| Formula | System | Theory | Remark | Result |
|---|---|---|---|---|
| aqueous-phase deprotonation reaction [Ru(C$_{6}$H$_{5}$N$_{3}$)(H$_{2}$O)$_{5}$]²⁺ → [Ru(C$_{6}$H$_{4}$N$_{3}$)(H$_{2}$O)$_{5}$]⁺ + H⁺ | ligand, in any protonation state: benzotriazole | LC-ωPBE-D3(BJ)/SMD//B3LYP-D4 with no outer waters and a literature proton hydration energy | the same calculation in ωB97M-V/SMD missed its lab check; the method's mean absolute error on like measurements is 4.1 log units | pKa at 25 °C 5.9 |
| gaseous Se(SH) | name: (sulfanyl)selenium | binary-encounter-Bethe (BEB) theory on Hartree-Fock orbitals with an ωB97M-V threshold | not checked against measurements | electron-impact ionization rate coefficient (Maxwellian electrons, kT = 2 eV) 3.9e-16 m³/s; electron-impact ionization rate coefficient (Maxwellian electrons, kT = 3 eV) 2.8e-15 m³/s; electron-impact ionization rate coefficient (Maxwellian electrons, kT = 5 eV) 1.6e-14 m³/s; electron-impact ionization rate coefficient (Maxwellian electrons, kT = 10 eV) 6.9e-14 m³/s |